DFT results

Within LDA, SrRu2As2 in I4/mmm (-2% uniaxial strain along [100]) is found to have a density of states within about 0.2 eV of the Fermi level of 0.355 states/eV per atom, an energy relative to the unstrained cell of 3.814 meV/atom and a uniaxial stress, positive in tension of -2.755 GPa.

Sr2InTaO6 in P4/mmm was studied in SevenNet-0+D3(BJ) (machine-learned potential), where its elastic constant C44 equals 47.73 GPa, its Poisson's ratio (Hill average) equals 0.295, its longitudinal speed of sound in a polycrystal equals 6.051 km/s, its transverse speed of sound in a polycrystal equals 3.265 km/s and its elastic Debye temperature equals 451.5 K.

InGa3Al2N6 in Cm was studied in PET-OMat-S (machine-learned potential), where its lowest optical phonon at the zone centre (negative if imaginary) equals 105.6 cm⁻¹.

Within revPBE, GaBSb2 in P3m1 (remark: without LO-TO splitting) is found to have a top optical phonon of 521 cm-1.

Within r²SCAN, rock salt ZrC in Fm-3m is found to have a density of states at the Fermi level of 0.135 states/eV per atom.

Within LDA, CrCoAs in P4/nmm ((001)-plane biaxial strain: +3%) is found to have a lattice constant a of 3.619 Å, a lattice constant c of 5.731 Å, a density of 8.225 g/cm³, a mean distance to the nearest neighbour of 2.344 Å, a shortest distance from As to its first shell of neighbours of 2.340 Å and a longest distance from As to its first shell of neighbours of 2.591 Å.

Within r2SCAN+D3(BJ), SnSiO4 in Cmmm ((100)-plane biaxial strain: +0.8%) is found to have a calculated smallest direct gap of 2.376 eV.

Within PBE+D3(BJ), CsCNO in Pnma is found to have a hole mass (harmonic mean over directions) of 3.220 m_e.

Within PBE, TiGeO4 in Pmmm (+2% uniaxial strain along [100], other dimensions held) is found to have a hole mass (harmonic mean over directions) of 1.749 m_e, an energy relative to the unstrained cell of 5.636 meV/atom and a uniaxial stress, positive in tension of 8.973 GPa.

HfZrSi2O8 in I-4m2 was studied in GLLB-SC, where its calculated smallest direct gap equals 8.661 eV.

Ti3AlC2 in P63/mmc was studied in PBEsol, where its density of states within about 0.4 eV of the Fermi level equals 0.324 states/eV per atom.

K3Bi in Fm-3m (pressurized to 2 GPa) was studied in GW (G₀W₀@PBE), where its calculated smallest direct gap equals 1.323 eV.

Within WC, WTe2 in Pa-3 (remark: doubtful: it includes the strain energy of another functional's geometry) is found to have an energy of formation of 0.40 eV/atom. In the lab, WTe2 (Pmn21) shows a formation enthalpy of -38 kJ/mol (single crystal, 298.15 K, fluorine combustion calorimetry).

Mn2Ag3Ni3 in P-4m2 was studied in LDA (remark: doubtful), where its density of states within about 0.2 eV of the Fermi level equals 0.254 states/eV per atom and its spin polarisation near the Fermi level equals 43.58 %.

CdInAlO4 in Imma was studied in PBEsol, where its calculated band gap equals 1.27 eV.

Within PBE, Zr3V2Si3 in Cmcm is found to have a calculated gap between filled and empty bands at the mesh's k-points, which can be wider than the band gap (0 if under 0.1 eV) of 0.00 eV.

Within PBEsol, a 2D slab of NbSeS (lattice parameters set to MoSeS values) (remark: doubtful) is found to have a work function of 5.46 eV.

A 2D slab of Sn3Se5S was studied in PBEsol, where its calculated band gap equals 0.83 eV.

YScAlN3 in Imm2 was studied in PET-OMat-S+D3(BJ) (machine-learned potential), where its energy of formation equals -1.62 eV/atom.

Within MACE-MPA-0 (machine-learned potential), Mg4HfTiO8 in C2/m is found to have a volume of 11.5 Å³/atom.

Within r2SCAN+rVV10, Sn2S3Se in P2/m (remark: doubtful: it includes the strain energy of another functional's geometry) is found to have an energy of formation of -0.55 eV/atom.

γ′-Fe4C in Pm-3m (uniaxial [110] strain of +0.8%) was studied in PBE, where its density equals 7.331 g/cm³, its mean distance to the nearest neighbour equals 2.034 Å, its shortest distance from Fe to its first shell of neighbours equals 1.879 Å, its longest distance from Fe to its first shell of neighbours equals 2.681 Å and its mean transverse strain equals -0.327 %.

Within PET-OMat-S (machine-learned potential), BaYSiH in P-6m2 is found to have a volume of 25.2 Å³/atom.

Ta2O5 in Pmmn was studied in HSE06@PBE, where its calculated band gap equals 4.07 eV. As measured, Ta2O5 (phase not stated) has a band gap of 4.0 eV.

Hg2SSe in P3m1 ((0001)-plane biaxial strain: -3%) was studied in r2SCANh (remark: doubtful: the k-mesh, or the interpolation on it, may be too coarse), where its calculated smallest direct gap equals 0.252 eV.

Within revTPSS, FeCo3 in Cmmm ((001)-plane biaxial strain: +2.4%) is found to have a net moment of 1.91 μB/atom.

MgCu3 in Cmmm was studied in PBE, where its lowest optical phonon at the zone centre (negative if imaginary) equals 37.47 cm⁻¹.

Within PET-MAD-S 1.6 (machine-learned potential), HfTiNbN3 in P3m1 is found to have a shear modulus (Hill average) of 126.6 GPa, a Young's modulus (Hill average) of 320.6 GPa, an elastic constant C11 of 374.8 GPa, an elastic constant C12 of 118.8 GPa, an elastic constant C13 of 176.8 GPa and an elastic constant C33 of 366.8 GPa.

CdS in P63mc was studied in PBE+D3(BJ), where its mean electron mass equals 0.12 m_e. Measurements on CdS (phase not stated) find an electron mass of 0.21 m_e (averaged effective mass).

Within PBEsol, SnCN2 in R-3m (remark: without LO-TO splitting) is found to have a top optical phonon of 1897 cm-1.

Ba2YCu5S6 in C2/m (under biaxial strain of +1.5% in the (100) plane, other dimensions fixed) was studied in PBE, where its hole mass (harmonic mean over directions) equals 0.786 m_e, its energy relative to the unstrained cell equals 3.857 meV/atom and its mean in-plane stress, positive in tension equals 2.097 GPa.

Within PBEsol+D3(BJ), HgCd3S2Se2 in Pmm2 is found to have a mean electron mass of 0.05 m_e.